First-principles data

According to transition-state theory on r2SCAN+rVV10, (dimethylamino)trimethylsilane adsorbed on α-cristobalite SiO2(101) with 4.9 OCH3 per nm² (1.63 nm² cell, gas at 10 Pa) (remark: not checked against measurements; a lower, reacted state exists) has a log10 of the equilibrium fractional coverage by the intact molecule, ignoring reactions (250 °C) of -9.7.

At the transition-state theory on optB88-vdW//r2SCAN+rVV10 level, pentakis(dimethylamido)tantalum adsorbed on a full inhibitor layer of (dimethylamino)trimethylsilane (bound by SiMe3(NMe2) → SiC5H14N* + ½ H2; 2.0 per nm²) on bare W(110) surface (1.48 nm² cell, gas at 10 Pa) (remark: not checked against measurements; with estimated vibrations) shows a log10 of the equilibrium fractional coverage by the intact molecule, ignoring reactions (250 °C) of -8.5.

According to transition-state theory on r2SCAN+rVV10, MoO2Cl2 adsorbed on a full inhibitor layer of aniline (bound by aniline → C6H6N* + ½ H2; 4.5 per nm²) on bare TiN(100) surface (1.78 nm² cell, gas at 10 Pa) (remark: not checked against measurements; it binds more strongly between the inhibitors; its electronic state is in doubt; with estimated vibrations) has a log10 of the equilibrium fractional coverage by the intact molecule, ignoring reactions (400 °C) of -10.3.

At the transition-state theory on optB88-vdW//r2SCAN+rVV10 level, tricarbonyl(trimethylenemethane)ruthenium adsorbed on a full inhibitor layer of benzotriazole (bound by benzotriazole → C6H5N3*; 1.9 per nm²) on bare Ru(0001) surface (1.57 nm² cell, gas at 10 Pa) (remark: not checked against measurements; with estimated vibrations) shows a log10 of the equilibrium fractional coverage by the intact molecule, ignoring reactions (250 °C) of -6.0.

According to transition-state theory on rev-vdW-DF2//r2SCAN+rVV10, bis(ethylcyclopentadienyl)ruthenium adsorbed on a full inhibitor layer of bis(dimethylamino)dimethylsilane (bound by SiMe2(NMe2)2 + H* → SiC4H12N* + C2H7N; 2.0 per nm²) on amorphous TiO2 film surface with an areal OH density of 4.1/nm² (1.46 nm² cell, gas at 10 Pa) (remark: not checked against measurements; one patch of a glass that a learned potential made; with estimated vibrations) has a log10 of the equilibrium fractional coverage by the intact molecule, ignoring reactions (250 °C) of -8.4.

According to transition-state theory on HSE06-D3(BJ)//r2SCAN+rVV10, bis(ethylcyclopentadienyl)ruthenium adsorbed on a full inhibitor layer of acetylacetone (enol) (bound by Hacac + OH* → C5H7O2* + H2O; 3.3 per nm²), less one molecule per cell, on amorphous HfO2 film surface with an areal OH density of 6.7/nm² (1.19 nm² cell, gas at 10 Pa) (remark: not checked against measurements; crowded by its periodic images; one patch of a glass that a learned potential made; with estimated vibrations) has a log10 of the equilibrium fractional coverage by the intact molecule, ignoring reactions (250 °C) of -6.7.

According to transition-state theory on rev-vdW-DF2//r2SCAN+rVV10, HfCl4 adsorbed on a full inhibitor layer of acetic acid (bound by AcOH → C2H3O2* + H*; 3.2 per nm²), less one molecule per cell, on bare C54-TiSi2(001) (1.57 nm² cell, gas at 10 Pa) (remark: not checked against measurements; the slab has a lower form; with estimated vibrations) has a log10 of the equilibrium fractional coverage by the intact molecule, ignoring reactions (250 °C) of 0.0.

According to transition-state theory on rev-vdW-DF2//r2SCAN+rVV10, tricarbonyl(1,3-cyclohexadiene)ruthenium adsorbed on a full inhibitor layer of acetylacetone (enol) (bound by Hacac + NH2* → C5H7O2* + NH3; 3.4 per nm²) on amorphous Si3N4 with 4.3 NH2 and 4.3 NH per nm² (1.16 nm² cell, gas at 10 Pa) (remark: not checked against measurements; one patch of a glass that a learned potential made; the slab has a lower form; with estimated vibrations) has a log10 of the equilibrium fractional coverage by the intact molecule, ignoring reactions (250 °C) of -9.7.